| formula | system | theory | remark | initial-state ΔBE(O 1s) vs. the O mean in the defect-free film [eV] | O 1s binding energy shift without final-state effects, relative to the same atom in the absence of the defect [eV] |
|---|---|---|---|---|---|
| InGaZnO4 (amorphous) | O atom (bonded to 1 In and 2 Ga; 3.35 Å from the defect) at interstitial H (charge -1; as a hydroxyl; nearest metals Zn at 2.3 Å, Ga at 2.3 Å, Ga at 2.5 Å, Ga at 2.6 Å and Zn at 2.9 Å) | DFT-r2SCAN | not checked against measurements; a learned potential made the glass; it may ionize in a larger cell; metals trap two of the electrons, and in HSE06 such forms are almost never as stable as charge +1; without the cell's charged background, about 0.2 eV higher per unit of positive charge; with the core hole its sign may differ | 0.42 | -0.07 |
| non-crystalline In–Ga–Zn oxide with [In]:[Ga]:[Zn] = 4:2:3 | O atom (of a hydroxyl; neighbours Zn at 1.97 Å (which has 4 O), In at 2.11 Å (5 O); H at 0.967 Å; 0.97 Å from the defect) at interstitial H (charge +1; as a hydroxyl; nearest metals Zn at 2.5 Å, In at 2.6 Å, Ga at 2.6 Å, In at 3.3 Å and Ga at 3.4 Å) | DFT-r2SCAN | not checked against measurements; a learned potential made the glass; includes a lasting rearrangement of the glass; without the cell's charged background, about 0.2 eV higher per unit of positive charge; with the core hole its sign may differ | 0.57 | 0.44 |